Calculated properties

We ran PBE0-D3(BJ)//ωB97X-D3(BJ) on the reactant complex of the gas-phase abstraction SiH(N(CH3)2)3 + Cl → Si(N(CH3)2)3 + HCl (doublet) (remark: not checked against measurements) and found that its ΔH_298 with respect to the isolated reactants is -96.7 kJ/mol.
When a ligand-exchange intermediate for PtF6(g) + SiCl4(g) → PtClF5(g) + SiCl3F(g) (triplet, whose only reacting bonds are the old Pt-F and the new Si-F) is calculated with PBE0-D3(BJ)//ωB97X-D3(BJ) (remark: not checked against measurements; strong spin-orbit coupling is left out), the ΔH_298 with respect to the isolated reactants is -57.0 kJ/mol.
We ran PW6B95-D3(BJ)//ωB97X-D3(BJ) on the Zr(CH3)3F···Al(CH3)2F product complex formed by gas-phase ligand exchange between Zr(CH3)2F2 and Al(CH3)3 (singlet) (remark: not checked against measurements) and found that its ΔH_298 with respect to the isolated reactants is -106.1 kJ/mol.
We ran PBE0-D3(BJ)//ωB97X-D3(BJ) on the initial complex of Nb(CH3)2F3 with Al(CH3)3 on the gas-phase ligand-exchange pathway to Nb(CH3)3F2 + Al(CH3)2F (singlet) (remark: not checked against measurements) and found that its ΔH_298 with respect to the isolated reactants is -34.6 kJ/mol.
We ran r2SCAN-D4//ωB97X-D3(BJ) on the product complex of the gas-phase abstraction RhCl3 + GeH3 → RhCl2 + GeH3Cl (doublet) (remark: not checked against measurements; a ground state's spin is unsure) and found that its ΔH_298 with respect to the isolated reactants is -264.2 kJ/mol.
We ran PBE0-D3(BJ)//ωB97X-D3(BJ) on the initial complex of RhF6 with In(CH3)3 on the gas-phase ligand-exchange pathway to Rh(CH3)F5 + In(CH3)2F (quartet) (remark: not checked against measurements) and found that its ΔH_298 with respect to the isolated reactants is -343.6 kJ/mol.
We ran PBE0-D3(BJ)//ωB97X-D3(BJ) on the Rh(CO)4···OH product complex formed by gas-phase abstraction from RhH(CO)4 by atomic oxygen (triplet) (remark: not checked against measurements) and found that its ΔH_298 with respect to the isolated reactants is -219.3 kJ/mol.
We ran PBE0-D3(BJ)//ωB97X-D3(BJ) on the entrance-channel complex of the gas-phase TaCl4F + HF → TaCl3F2 + HCl protolysis (singlet) (remark: not checked against measurements) and found that its ΔH_298 with respect to the isolated reactants is -24.2 kJ/mol.
When a ligand-exchange intermediate for Pt(CH2CHCH2)2(g) + SiCl(CH3)3(g) → Pt(CH2CHCH2)Cl(g) + Si(CH2CHCH2)(CH3)3(g) (singlet, whose only reacting bonds are the old Pt-C and the new Pt-Cl) is calculated with r2SCAN-D4//ωB97X-D3(BJ) (remark: not checked against measurements), the ΔH_298 with respect to the isolated reactants is 36.9 kJ/mol.
When a ligand-exchange intermediate for HfH2Cl2(g) + AlH3(g) → HfH3Cl(g) + AlH2Cl(g) (singlet, with both the old and the new bonds) is calculated with PW6B95-D3(BJ)//ωB97X-D3(BJ) (remark: not checked against measurements), the ΔH_298 with respect to the isolated reactants is -96.6 kJ/mol.
When the reactant complex of the gas-phase silylation MoH2Cp2 + Si2Cl6 → MoH(SiCl3)Cp2 + SiHCl3 (singlet) is calculated with r2SCAN-D4//ωB97X-D3(BJ) (remark: not checked against measurements), the ΔH_298 with respect to the isolated reactants is -13.4 kJ/mol.
We ran ωB97M-V//ωB97X-D3(BJ) on the product complex of the gas-phase reaction Al(CH3CH(CH3)O)(CH3)2 + Si(OH)3(Si(OH)3) → Al(CH3CH(CH3)O)(Si(OH)3)(CH3) + Si(OH)3(CH3) (singlet; second reactant: a molecular model of an oxygen vacancy, which is an Si-Si bond; surface modeled: silica) (remark: not checked against measurements) and found that its ΔH_298 with respect to the isolated reactants is -144.7 kJ/mol.